DFT results

With HSE06, we obtain for a Sr$_\text{Zr}$ center in monoclinic O$_2$Zr in P2$_1$/c (charge -1, spin 1/2, about C1 symmetry) (remark: this charge is never the stable one) a spin population summed over all O atoms of 1.01 electrons, a spin population summed over all Sr atoms of 0.02 electrons and a spin population summed over all Zr atoms of -0.03 electrons.